DFT-r2SCAN predicts that CrVTaB2 [I4/m, #87] has an incompressibility of 271 GPa.